{"compound": "FeNi4Pt4 intermetallic", "space_group": "No. 139", "method": "PET-OMat-S (machine-learned potential)", "formation energy per atom [eV per atom]": -0.15}
{"compound": "Co2Ni intermetallic", "space_group": "No. 139", "method": "PBEsol", "formation energy per atom [eV per atom]": 0.01}
{"compound": "Ti4Ta3NbC8", "space_group": "C2/m", "method": "r²SCAN", "formation energy per atom [eV per atom]": -0.94}
{"compound": "tantalum nickel platinum silicide Ta4NiPt3Si4", "space_group": "No. 215", "method": "mBEEF", "formation energy per atom [eV per atom]": -0.38}
{"compound": "ordered In0.2Al0.8P0.8As0.2", "space_group": "No. 160", "method": "optB86b-vdW", "remark": "doubtful: it includes the strain energy of another functional's geometry", "formation energy per atom [eV per atom]": -0.51}
{"compound": "Y6BiSb2O6", "space_group": "No. 69", "method": "MS0", "remark": "doubtful: it includes the strain energy of another functional's geometry", "formation energy per atom [eV per atom]": -2.91}
{"compound": "barium zinc nickel oxide Ba3Zn2NiO6", "space_group": "No. 5", "method": "r2SCAN+rVV10", "formation energy per atom [eV per atom]": -2.20}
{"compound": "yttrium tantalum oxide Y5Ta2O12", "space_group": "No. 12", "method": "PBEsol", "formation energy per atom [eV per atom]": -3.46}
{"compound": "ordered CsPbI1.5Br1.5", "space_group": "No. 26", "method": "revTPSS", "remark": "doubtful: it includes the strain energy of another functional's geometry", "formation energy per atom [eV per atom]": -1.28}
{"compound": "TaW3S2Se6", "space_group": "P-6m2", "method": "optB88-vdW", "formation energy per atom [eV per atom]": -0.71}
{"compound": "ordered ZrSe1.75S0.25", "space_group": "No. 160", "method": "r²SCAN", "formation energy per atom [eV per atom]": -1.60}
{"compound": "ordered YNiAl1.5Ga0.5", "space_group": "No. 8", "method": "HSE06", "formation energy per atom [eV per atom]": -0.73}